First-principles data

Rb2TeS2F4 in C2/m
functional: r2SCAN
remark: doubtful
hole effective mass (harmonic mean over directions): 2.602 mₑ

Sr2RuInO6 in Fm-3m
functional: r2SCAN
remark: not the ground state; doubtful
hole effective mass (harmonic mean over directions): 1.829 mₑ

PbCd3SSe3 in Pmm2
functional: OFR2
hole effective mass (harmonic mean over directions): 0.884 mₑ

CsZnInBr6 in P312
functional: LDA
remark: doubtful
hole effective mass (harmonic mean over directions): 1.665 mₑ

Tl2BaCd2O4 in C2/m
functional: r2SCAN
hole effective mass (harmonic mean over directions): 0.961 mₑ

LiCNS in R3m
functional: LDA
hole effective mass (harmonic mean over directions): 1.199 mₑ

MgAl4As4Se in R3m
functional: TASK
hole effective mass (harmonic mean over directions): 0.418 mₑ

CsRbIn2I4 in C2
functional: rSCAN
hole effective mass (harmonic mean over directions): 0.619 mₑ

Ba2PbSnO6 in C2/m
functional: mBJ
remark: doubtful
hole effective mass (harmonic mean over directions): 2.071 mₑ

Ba2AlBiO6 in Fm-3m
functional: mBJ
remark: doubtful
hole effective mass (harmonic mean over directions): 1.246 mₑ

LiNbTeO6 in R3
functional: r2SCAN
hole effective mass (harmonic mean over directions): 2.808 mₑ

MgZnSn2O6 in R3
functional: LDA
hole effective mass (harmonic mean over directions): 2.035 mₑ

ZrPtGe in F-43m
functional: LDA
hole effective mass (harmonic mean over directions): 0.414 mₑ
polycrystalline shear modulus in the Voigt-Reuss-Hill approximation: 67.06 GPa
E_VRH: 177.8 GPa
elastic stiffness c11: 236.1 GPa
elastic stiffness c12: 137.2 GPa

InAl5As6 in C222
functional: r2SCAN
hole effective mass (harmonic mean over directions): 0.249 mₑ

K2NaSbO4 in I-4
functional: PBEsol
remark: doubtful
hole effective mass (harmonic mean over directions): 8.453 mₑ

SrNb2S6 in C2/m
functional: r2SCAN
hole effective mass (harmonic mean over directions): 0.720 mₑ